DFT results

## tetragonal ordered Ta0.5Nb0.5CuSi2 (P4mm)
WC results
atomic volume: 13.8 Å³ per atom

## tetragonal VCaO2H (P4/mmm)
SOGGA results
remark: not the ground state; doubtful
elastic stiffness constant C33: 248.2 GPa
elastic stiffness constant C44: 61.41 GPa
polycrystalline Poisson's ratio ν (Hill average): 0.259
polycrystalline longitudinal sound velocity: 8.341 km/s
aggregate shear-wave velocity V_S: 4.761 km/s
θ_D from the mean sound velocity: 731.9 K

## monoclinic ordered WSe0.5STe0.5 (Cm)
rVV10 results
hole conductivity effective mass (directional harmonic mean): 1.873 mₑ
VRH shear modulus G: 32.93 GPa
isotropic Young's modulus in the Voigt–Reuss–Hill (VRH) scheme: 81.08 GPa
highest Gamma-point phonon wavenumber of the calculated cell: 391.3 1/cm
mixing enthalpy with respect to Imm2 W2S3Te and Imm2 W2Se3Te: 4.918 meV atom⁻¹
polycrystalline Poisson's ratio ν (Hill average): 0.231

## monoclinic LiN3 (C2/m)
mBJ results
calculated electronic band gap: 4.69 eV

## cubic PtRuHfMg (F-43m)
r²SCAN results
remark: doubtful
λ: 0.043
electron mean free path at room temperature: 60.42 nm

## cubic TiMgF6 (Fm-3m)
r²SCAN results
mass per unit volume: 2.722 g/cm³
mean nearest-neighbour distance: 1.881 Å
length of lattice vector a: 7.687 Å
mean bond length between the Ti site and its 6 nearest neighbours: 1.867 Å

## tetragonal AlAg2Pd2 (I4/mmm), +3% shear strain between [100] and [001]
mBEEF results
calculated electronic band gap: 0.00 eV

## Cs3RbPd2Te3Se (P1)
r²SCAN results
formation energy: -0.98 eV atom⁻¹

## Hg2Ge2P3Sb (C2)
PET-MAD-S 1.6 (machine-learned potential) results
compression modulus: 63 GPa

## Sc2NO (R-3m)
MS2 results
atomic volume: 11.3 Å³ per atom

## Cs3VO4 (I-42m)
LDA+U results
atomic volume: 23.6 Å³ per atom

## orthorhombic ordered CaSe0.25Te0.75 (Cmmm)
r²SCAN results
atomic volume: 30.9 Å³ per atom